Within r2SCAN, Lu2ZnGaGeAsO2 (R3m) is found to have a G of 54 GPa and an E of 137 GPa.

Within r2SCAN+U, the copper scandium gallium oxide Cu<sub>3</sub>ScGa<sub>2</sub>O<sub>6</sub> (P-3m1, #164) is found to have a G of 54 GPa and an E of 147 GPa.

Within r2SCAN+rVV10, B1 MgTe is found to have a G of 35 GPa and an E of 86 GPa.

Within r2SCAN, AlAsO<sub>4</sub> (Cmcm, #63) is found to have a G of 81 GPa and an E of 198 GPa.

Within r2SCAN, the Mn-Fe-Ni compound Mn<sub>2</sub>Fe<sub>3</sub>Ni<sub>3</sub> (R3m, #160) is found to have a G of 52 GPa and an E of 141 GPa.

the cobalt gold oxide CoAuO<sub>2</sub> (R-3m, #166) was studied in PBEsol, where its G equals 69 GPa and its E equals 187 GPa.

Within r2SCAN+D4, NbMo7AsSe (P4mm) is found to have a G of 63 GPa and an E of 159 GPa.

the Ta-W compound TaW<sub>3</sub> (Fm-3m, #225) was studied in r2SCAN, where its G equals 128 GPa and its E equals 335 GPa.

Hg<sub>3</sub>In<sub>6</sub>P<sub>7</sub>Se<sub>2</sub> (Imm2, #44) was studied in r2SCAN+rVV10, where its G equals 21 GPa and its E equals 56 GPa.

Within r2SCAN, the magnesium zirconium tantalum nitride Mg<sub>5</sub>ZrTa<sub>2</sub>N<sub>8</sub> (P1, #1) is found to have a G of 142 GPa and an E of 342 GPa.

Within r2SCAN, La<sub>2</sub>GeS (I4<sub>1</sub>/amd, #141) is found to have a G of 41 GPa and an E of 101 GPa.

YGeAsO6 (P312) was studied in r2SCAN, where its G equals 92 GPa and its E equals 236 GPa.